La-doped polar orthorhombic HfO$_2$ (Pca2₁) with La on 6.25% of cation sites and charge-compensating vacancies on 1.56% of O sites, (111) film at +3% biaxial strain, one quasi-random Hf30La2O63 cell, single domain, axis 1 the long one and 3 along the polarization as counted from fluorite by r2SCAN+rVV10 (remark: not checked against measurements) → effective d$_{33}$ of a film clamped by its substrate, along the film normal -0.72 pm/V